Simulation summary

Mo [Im-3m], La migration by the vacancy mechanism, on Mo's site, paired with a vacancy of Mo
functional: DFT (r2SCAN)
net Bader charge of the La atom in the transition state: 0.56 e
μ(La) at the transition state: 0 Bohr magnetons
relaxation volume at the saddle point: 4.0 Å3
minimum La-Mo distance at the transition state: 2.75 angstrom

an extra La atom in amorphous Ta40W35Si25, relaxed from the largest voids, mean over sites
functional: DFT (r2SCAN)
remark: a learned potential made the glass
Bader charge of La at the transition state of the easiest hop: 0.73 e
atoms-in-molecules (AIM) volume of La at the saddle of the easiest diffusion jump: 19.4 Å3
magnetic moment of La at the easiest hop's saddle: 0 Bohr magnetons
distance between La and the closest neighboring atom at the saddle point of the lowest-barrier jump: 2.62 angstrom

RhAl [Pm-3m], La migration by the vacancy mechanism, on Rh's site, paired with a vacancy of Rh
functional: DFT (r2SCAN)
net Bader charge of the La atom in the transition state: 1.11 e
μ(La) at the transition state: 0 Bohr magnetons
relaxation volume at the saddle point: 24.3 Å3
minimum La-Rh distance at the transition state: 2.34 angstrom
minimum La-Al distance at the transition state: 2.96 angstrom

substitutional La on the Ta site in amorphous TaC, mean over sites
functional: DFT (r2SCAN)
remark: a learned potential made the glass
net Bader charge of La: 1.39 e
volume enclosed by the zero-flux surfaces around La: 17.9 Å3
atomic magnetic moment of La: 0 Bohr magnetons
nearest-neighbor distance of La: 2.44 angstrom

hexagonal osmium (Os) [P6_3/mmc, #194], La diffusion by exchange with a vacancy, on Os's site, paired with a vacancy of Os
functional: DFT (r2SCAN)
Bader charge of La in the lowest-energy configuration: 1.05 e
magnetic moment of La in the lowest-energy state: 0 Bohr magnetons
ground-state relaxation volume: 6.0 Å3
minimum La-Os distance in the ground state: 2.54 angstrom

hexagonal lanthanum sesquioxide, Y–H complex (Y_La–H_i), charge -1
functional: DFT (r2SCAN)
⟨q_Bader⟩ over 2 La atoms at 5.4 Å from the defect centre: 2.08 e
Bader charge on a single La atom at 6.1 Å from the defect centre: 2.08 e
Bader charge on a single La atom at 6.2 Å from the defect centre: 2.08 e

cubic hafnium(III) nitride (HfN) [Fm-3m, #225], La diffusion by exchange with a vacancy, on Hf's site, paired with a vacancy of Hf
functional: DFT (r2SCAN)
Bader charge of La in the lowest-energy configuration: 1.35 e
magnetic moment of La in the lowest-energy state: 0 Bohr magnetons
ground-state relaxation volume: 8.3 Å3
minimum La-N distance in the ground state: 2.43 angstrom

hexagonal niobium diboride (NbB2) [P6/mmm, #191], La diffusion by exchange with a vacancy, on Nb's site, paired with a vacancy of Nb
functional: DFT (r2SCAN)
Bader charge of La in the lowest-energy configuration: 1.17 e
magnetic moment of La in the lowest-energy state: 0 Bohr magnetons
ground-state relaxation volume: 8.8 Å3
minimum La-B distance in the ground state: 2.55 angstrom
minimum La-Nb distance in the ground state: 3.14 angstrom